{"compound": "Na3GaO(O2)2", "space_group": "P-1", "method": "r2SCAN", "bulk modulus [GPa]": 51}
{"compound": "stannite Cu2CdSiTe4", "space_group": "I-42m", "method": "HSE06 with spin-orbit coupling", "calculated band gap [eV]": 1.1}
{"compound": "TaN", "space_group": "Pm", "expt.": "TaN (phase not stated): formation enthalpy = -252.3 kJ/mol (298 K)", "method": "revTPSS", "formation energy [eV/atom]": -1.2}
{"compound": "Y6In2N", "space_group": "Fm-3m", "method": "r2SCAN+rVV10", "shear modulus [GPa]": 44, "Young's modulus [GPa]": 107}
{"compound": "Cs2CeO3", "space_group": "Cmc21", "method": "r2SCAN", "shear modulus [GPa]": 14, "Young's modulus [GPa]": 37}
{"compound": "Hf4PdAu", "space_group": "Cmmm", "method": "r2SCAN", "density [g/cm³]": 14.21, "energy above competing phases [meV/atom]": 7, "cohesive energy [eV/atom]": 5.98, "states at Fermi level [per eV per atom]": 0.64}
{"compound": "VMo7PdAu3", "space_group": "P42mc", "system": "(001) surface", "method": "RPBE", "adsorption energy of H by RPBE [eV]": -0.65, "adsorption energy of CO by RPBE [eV]": -1.65, "adsorption energy of H less that of CO by RPBE [eV]": 1.01}
{"compound": "Fe2Cr3O12", "space_group": "P21/c", "system": "(10-1) surface", "method": "r2SCAN+U+rVV10", "surface energy [J/m2]": 0.6}
{"compound": "LiBe2InSe4", "space_group": "I-4", "system": "Na on Be's site", "method": "the study of a defect (r2SCAN, along one configuration coordinate)", "room-temperature width of the acceptor's emission band [eV]": 0.36, "defect's Huang-Rhys factor": 12.2}
{"compound": "Cu4URuV6O24", "space_group": "P21/c", "method": "r2SCAN+U+rVV10", "largest atomic moment [μB]": 1.06, "magnetisation [T]": 0.00, "lead of parallel spins over the best other order [meV per magnetic atom]": -2}
{"compound": "Cu2Ga2GeSiS8", "space_group": "C2", "system": "(10-1) surface", "method": "the study of adsorption in HSE06 (starting from r2SCAN's structures)", "adsorption energy of CO by HSE06 [eV]": -0.58}
{"compound": "CuInSe2", "space_group": "Pna21", "expt.": "CuInSe2 (I-42d): formation enthalpy = -200 kJ/mol", "method": "r2SCAN+rVV10", "formation energy [eV/atom]": -0.5}
{"compound": "CsAcTe2", "space_group": "R-3m", "method": "HSE06", "calculated least direct gap [eV]": 2.89, "calculated band gap with spin-orbit coupling [eV]": 2.20}
{"compound": "HfNi5", "space_group": "F-43m", "system": "(111) surface", "method": "r2SCAN", "surface energy [J/m2]": 2.4}
{"compound": "SbAsO5", "space_group": "C2", "method": "r2SCAN+rVV10", "mean electron effective mass [m_e]": 0.30}
{"compound": "AgInAl2As2S2", "space_group": "P-4m2", "method": "r2SCAN+rVV10", "binding energy of a hydrogen-like donor [meV]": 25.3, "orbital radius of a hydrogen-like donor [Å]": 28.7, "static permittivity that screens a point charge": 9.9}
{"compound": "MnTi4O10", "space_group": "I41/a", "method": "r2SCAN", "density [g/cm³]": 4.04, "energy above competing phases [meV/atom]": 26, "cohesive energy [eV/atom]": 6.39}
{"compound": "CsLa2Y2Te5", "space_group": "R-3m", "method": "r2SCAN+rVV10", "bulk modulus [GPa]": 44}
{"compound": "CoNi15Cu4", "space_group": "Cmme", "method": "r2SCAN", "formation energy [eV/atom]": 0.0}
{"compound": "Mo2SiO8", "space_group": "C2221", "method": "HSE06", "calculated least direct gap [eV]": 2.46, "calculated band gap with spin-orbit coupling [eV]": 2.35}
{"compound": "NaAg2Mg2Ga3S8", "space_group": "P2", "method": "HSE06", "volume [Å³/atom]": 22}
{"compound": "MgGa3GeN5", "space_group": "Cmc21", "system": "B on Ge's site", "method": "r2SCAN, against HSE06's band edges", "B's acceptor level above the valence-band top [eV]": 0.20, "defect's deepest level, from the nearer band edge [eV]": 0.20}
{"compound": "Bi12PdTa3O27F", "space_group": "P1", "system": "(011) surface", "method": "r2SCAN", "surface energy [J/m2]": 0.6}
{"compound": "CaB2C2", "space_group": "Pbam", "method": "HSE06", "calculated band gap [eV]": 0.0}